Computed values

According to DFT (PBEsol), a neutral missing Br atom in tetragonal Br2Cl4Cs2Te (I4/mmm) (calculated in a cell of 36 atoms) (remark: doubtful) has a computed widest gap near the Fermi level of 1.050 eV. According to r²SCAN+D3(BJ)-ATM, an Al substitutional on Hg in monoclinic CuF5Hg (C2/m) (1 out of 4) has a computed widest gap near the Fermi level of 1.036 eV and a computed gap between filled and empty levels of 0.284 eV.